First-principles data

LDA predicts that Sc substituting for Fe in FeSi2 (P4/mmm) (1 in 8) has a density of states within about 0.4 eV of the Fermi energy of 0.569 states/eV per atom, a spin polarization P close to the Fermi level of 9.59 %, a M_tot per cell of 2.188 μ_B and a largest atomic spin magnetic moment of 0.338 μ_B.
v2-sregTM predicts that the (111) surface of Co3Pd (Pm-3m) (4.1 Å film) has a magnetization M of 1.46 μB per atom.